Task: estimate the LAK on r²SCAN geometries result for an O atom (bonded to 2 Ga and 1 Zn; 3.73 Å from the defect) at interstitial H (charge -1; as a hydroxyl; nearest metals Ga at 2.2 Å, Zn at 2.4 Å, In at 2.7 Å, Ga at 2.8 Å and Zn at 2.9 Å) in amorphous InGaZnO4 of low density (5.53 g/cm³) (remark: such values missed their lab check; a learned potential made the glass; metals trap two of the electrons, and in HSE06 such forms are almost never as stable as charge +1; includes a lasting rearrangement of the glass).
Answer: ¹⁷O quadrupolar coupling constant C_Q 4.62 MHz